Simulation summary

According to HISS, the (010) surface plane of CoPS (cobalt phosphosulfide) (Pmn21) (17.5 Å film) has a calculated bandgap energy of 0.00 eV. In the lab, bulk CoPS (pyrite-type derivative, tetragonal) shows a band gap of 0.4 eV (298 K).

At the EV93 level, the point defect Ge_Sb (5-fold site) in a sheet of InSb2S4F (1 in 8) (remark: doubtful) shows a conduction band minimum below the vacuum level of 4.50 eV.